Compound; System; Method; Remark; Stable charge with the Fermi level at the VBM of amorphous In2O3 [e]
O vacancy with 2 N in place of 2 O beside it near the interface of amorphous HfO2 on amorphous In2O3; 2.0 Å into the a-HfO2 from interface 1; r2SCAN; "one site in one model; shallow levels aren't counted; the defect moves or rebonds away from this site; a nearby site is lower; a lower state of another sort isn't counted; includes a wider rearrangement of the stack; a more oxidized form may be more stable"; 6